First-principles data

DFT (LDA) run on CuPt-ordered GaP₀.₅As₀.₅ in R3m, Ge_Ga center (next to 3 As and 1 P), 1/14 substitution finished: computed maximum bandgap in the neighbourhood of the Fermi energy = 0.336 eV, computed energy of the lowest unoccupied state relative to the highest occupied state = 0.000 eV; vs experimental value: undoped GaP0.5As0.5 (alloy, F-43m): band gap 2.05 eV